Calculated properties

With DFT-HSE06, we obtain for strontium lithium hafnium selenide (Sr2Li2HfSe5) [C2/m, monoclinic] a mean distance from Sr to its 7 nearest neighbours of 3.184 Å.

With DFT-r2SCAN, we obtain for BaSrMg2SeS3 [Pmm2] a mean distance from Sr to its 7 nearest neighbours of 3.226 Å.

Calculations on SrAuSi2P3 [P21/m] with DFT-HSE06 yield a mean distance from Sr to its 7 nearest neighbours of 3.254 Å.

With DFT-r2SCAN, we obtain for strontium calcium tin oxide (SrCaSnO4) [Pmc21, orthorhombic] a mean distance from Sr to its 7 nearest neighbours of 2.546 Å.

With DFT-HSE06, we obtain for barium strontium tin sulfide (BaSr3Sn2S8) [C2, monoclinic] a mean distance from Sr to its 7 nearest neighbours of 3.156 Å and a mean distance from Ba to its 7 nearest neighbours of 3.263 Å.